Task: estimate the rev-vdW-DF2 result for the AlCl₂* → AlCl* + Cl* step on Al-terminated D0₂₃-ZrAl₃(110) (remark: this method missed its lab check).
Answer: barrier height from the adsorbed reactant to the transition state 0.26 eV

Q: What does r2SCAN meta-GGA give for a Zn atom (bonded to 4 O; 3.42 Å from the defect) at an O vacancy (charge 0; the missing O was bonded to 2 In and 2 Zn; nearest metals In at 1.6 Å, Zn at 1.8 Å, In at 2.3 Å, Zn at 2.5 Å and Zn at 3.4 Å) in amorphous indium gallium zinc oxide with an atomic ratio of In:Ga:Zn = 2:1:3 (remark: not checked against measurements; a learned potential made the glass; with the core hole its sign may differ)?
A: The initial-state Zn 1s core-level binding energy shift relative to the Zn average in the defect-free film is -0.22 eV and the initial-state Zn 1s core-level binding energy shift relative to the same atom in the defect-free structure is -0.16 eV.

Q: What does r2SCAN meta-GGA give for interstitial B in MoN [Pnma] (most stable site, B takes a site of N and pushes that atom out, B next to 1 N, host N displaced off the lattice sites)?
A: The lowest of the three local vibrational mode energies of B (host atoms fixed) is 57 meV, the intermediate ħω of the three localized B modes in a rigid host lattice is 68 meV and the highest B vibrational frequency ħω in the rigid-lattice approximation is 142 meV.

Task: estimate the PBEsol on r2SCAN+rVV10 geometries result for the Mo(110)/wz-Al₀.₆₇Sc₀.₃₃N(0001)/Mo(110) heterostructure under short-circuit conditions (8 cation planes thick, ordered alloy with zigzag chains of the rarer cation, bcc Mo strained to fit the film, single domain, with Si in place of all the outermost cations at its top interface) (remark: not checked against measurements; an interface reacted).
Answer: change in mean electron barrier of both interfaces on polarization reversal (Pup − P_down) 0.44 eV and energy of the up-polarized state relative to the down-polarized state -0.36 J m-2

Q: What does HSE06 hybrid DFT give for C on O's site next to Ge on Si's site in α-quartz SiO2 [P3221] (in its lowest form at each charge) (remark: not checked against measurements)?
A: The formation energy change ΔE_form at the VBM for defect charge -2 and a -1.5% hydrostatic change in cell volume is 28 meV, the formation energy change ΔE_form at the VBM for defect charge -2 and a +1.5% hydrostatic change in cell volume is -27 meV, the change in defect formation energy at -2% biaxial strain in the (001) plane for charge state -2, with the Fermi level at the VBM is 82 meV, the change in defect formation energy at +2% biaxial strain in the (001) plane for charge state -2, with the Fermi level at the VBM is -99 meV, the ΔE_form (-1% strain, uniaxial stress ∥ [100], q = -2, EF at VBM, most stable orientation) is -16 meV and the ΔE_form (+1% strain, uniaxial stress ∥ [100], q = -2, EF at VBM, most stable orientation) is -61 meV.

Task: estimate the rev-vdW-DF2 result for an ordered monolayer of the carboxylic acid C9H18O2 (R-COOH → RCOO* + ½ H2, R = octyl) on pristine Ni(111) (remark: not checked against measurements; a small difference, which magnifies errors).
Answer: energy change per molecule added on taking the packing density from 3.85 to 4.81 per nm² (negative if energy is released) -1.5 eV and energy change per molecule added on taking the packing density from 4.81 to 5.50 per nm² (negative if energy is released) -0.9 eV

Task: estimate the rev-vdW-DF2//r2SCAN+rVV10 result for the reaction NH3(g) + CH3* → NH2* + CH4(g) (exchange with a surface group; the molecule's H atom bonds to the surface group's C atom, and the rest of the molecule stays on the surface) at a surface Al atom next to Ga on otherwise H-covered GaN(0001) (H on three top atoms in four, a neighbouring Ga bears H, 1.05 nm² cell) (remark: not checked against measurements).
Answer: surface reaction barrier from the adsorbed reactant, E_act 1.18 eV, transition-state energy relative to the separated reactants -0.59 eV and reverse activation energy from the adsorbed products 0.71 eV

Q: What does HSE06 (relaxed in HSE06) give for H interstitial in amorphous In-Si-O (In:Si = 5:1) (realization no. 2 of the 155-atom cell) (remark: a learned potential made the glass; the activation energy is too high, to judge by measurements on In-Ga-Zn oxides)?
A: The long-range migration barrier from the lowest-energy site, charge state +1 is 1.31 eV.

Q: What does rev-vdW-DF2 give for an antiparallel bilayer of H-WTe2 on PtS2 in AbC CbC stacking (bottom-up stacking notation, uppercase anions, strained into a commensurate 1×1 cell) (remark: not checked against measurements)?
A: The dipole potential step (upper vacuum relative to lower vacuum) is 191.5 mV.

Q: What does rev-vdW-DF2//r2SCAN+rVV10 give for the reaction HI(g) → I(surface) + 1/2 H2(g) on Al(100) + 0.8 I/nm² (adsorbed on the bare surface) (surface area of 1.27 nm² per cell) (remark: r2SCAN+rVV10 missed its lab check)?
A: The average ΔE of reaction over the coverage range from zero to the present coverage is -1.34 eV.

Task: estimate the DD-RSH-CAM result for Ba on In's site in InAl3P4 [P-43m] (an ordered alloy).
Answer: shortest Ba–P separation, defect charge +1 2.89 angstrom, off-center displacement of Ba (charge state +1) 0.83 angstrom, shortest Ba–P separation, defect charge 0 2.86 angstrom, off-center displacement of Ba (charge state 0) 0.47 angstrom, shortest Ba–P separation, defect charge -1 2.88 angstrom and off-center displacement of Ba (charge state -1) 0.13 angstrom

Task: estimate the r2SCAN+rVV10 result for the reaction O-GaEt2* + H2O → O-GaEt(OH)* + C2H6 (co-reactant's ligand exchange; following O-H* + GaEt3 → O-GaEt2* + C2H6; the grafted Ga is bonded to one O and one OH of the surface) on hydroxylated rutile SnO₂(110) with 4.7 terminal and 4.7 bridging OH groups per nm² (A = 1.29 nm² per surface cell) (remark: sensitive to the slab's thickness).
Answer: d(Ga-O) of the new bond, product 1.84 angstrom and d(H-O) of the new bond, product 1.06 angstrom

Q: What does LAK on r2SCAN geometries give for an O atom (bonded to 3 Ga; 3.54 Å from the defect) at interstitial H (charge -1; as a hydroxyl; nearest metals Zn at 2.3 Å, Ga at 2.4 Å, Ga at 2.5 Å, Zn at 2.6 Å and Ga at 3.3 Å) in amorphous Ga-Zn-O with Ga:Zn = 2:1 (remark: such values missed their lab check; a learned potential made the glass; it may ionize in a larger cell; metals trap two of the electrons)?
A: The ¹⁷O quadrupole coupling C_Q (eQV_zz/h) is 5.24 MHz.

Task: estimate the optB88-vdW//rev-vdW-DF2 result for the reaction MoCp2Cl2* + Al(CH3)3* → MoCp2Cl* + Al(CH3)3Cl* on Mo(110) (remark: the same calculation in rev-vdW-DF2 missed its lab check; the barrier may be far too high, as the path may not begin at the reactant's lowest pose; only an estimate, as no saddle converged).
Answer: activation barrier from reactants adsorbed at infinite separation 0.51 eV

Task: estimate the r2SCAN meta-GGA result for Na_i at a pure-edge threading dislocation with b = 1/3⟨11-20⟩ in AlN [P6₃mc] (Burgers vector 1/3⟨11-20⟩, line along [0001], glide plane (1-100), core structure: 4 ring, one defect per 10.0 Å of line) (remark: this method missed its lab check in Si; the clean core has a lower form, which was corrected for; the core shifts or is rebuilt, so it depends on the defects' spacing).
Answer: segregation energy to the dislocation for charge state +1, sign chosen so that positive means attraction 3.45 eV and segregation energy to the dislocation for charge state -1, sign chosen so that positive means attraction 8.38 eV

Task: estimate the ωB97M-V//ωB97X-D3(BJ) result for the gas-phase dissociation TeH(NEt2)⁺ → Te(NEt2) + H⁺ (remark: not checked against measurements; the ion is at best metastable).
Answer: fragmentation energy at 0 K 8.64 eV